Calculated properties

Ba2SeTe [#166], point defect Bi_Te, 1 in 7
functional: r2SCAN
calculated widest DOS gap near the Fermi level E_F: 1.213 eV
calculated electronic gap between occupied and empty levels: 0.000 eV

MgHg2Te3 [P3m1], neutral Te vacancy (site 1 of 6), 48-atom cell
functional: B3LYP
calculated widest DOS gap near the Fermi level E_F: 1.109 eV
calculated electronic gap between occupied and empty levels: 1.109 eV